Calculated properties

At the r2SCAN+U level, Mg4VO5 (I4/m) shows a free path beyond which half of the heat is carried at 300 K by the Boltzmann equation in r2SCAN+U of 71.1 nm and a share of the heat-carrying phonons' scattering that is by four-phonon collisions at 300 K by the Boltzmann equation in r2SCAN+U of 6.2 %.
At the r2SCAN+rVV10 level, BaAgTeF (P4/nmm) shows a density of 6.63 g/cm³, an energy above competing phases of -56 meV/atom and a cohesive energy of 4.39 eV/atom.
According to r2SCAN+rVV10, ScTiSn (P4/nmm) has a net moment of 0.00 μB per atom.
According to HSE06, on the structure from r2SCAN+U, MnTiO3 (R3c) has an electronic permittivity of 5.19.
At the Boltzmann equation in r2SCAN level, HgBeSe2 (I-42d) shows a share of the lattice thermal conductivity that is tunnelling between modes at 300 K by the Boltzmann equation in r2SCAN of 8.00 %, a ratio of the best direction's lattice thermal conductivity to the worst's at 300 K by the Boltzmann equation in r2SCAN of 1.13, a lattice thermal conductivity in its worst direction at 300 K by the Boltzmann equation in r2SCAN of 1.42 W/(m K), a mean width of the phonons, as a share of their frequency, at 300 K by the Boltzmann equation in r2SCAN of 3.20 % and a mean lattice thermal conductivity in r2SCAN at 300 K of 1.54 W/(m K).
At the r²SCAN level, the (110) surface of Hf3WN6 (Cmc21) shows a surface energy of 0.94 J/m².
According to r2SCAN+rVV10, IrSb2 (P21/c) has a lattice thermal conductivity along a at 300 K by the Boltzmann equation in r2SCAN of 19.13 W/(m K), a lattice thermal conductivity along b at 300 K by the Boltzmann equation in r2SCAN of 21.00 W/(m K), a lattice thermal conductivity along c at 300 K by the Boltzmann equation in r2SCAN of 21.01 W/(m K), a free path beyond which half of the heat is carried at 300 K by the Boltzmann equation in r2SCAN of 107.9 nm, a mean lattice thermal conductivity with one isotope of each element at 300 K by the Boltzmann equation in r2SCAN of 20.01 W/(m K) and a share of the heat-carrying phonons' scattering that is by four-phonon collisions at 300 K by the Boltzmann equation in r2SCAN of 3.4 %.
At the r²SCAN level, Hf(CN2)2 (Pbcn) shows a mean electron mass of 0.95 electron masses.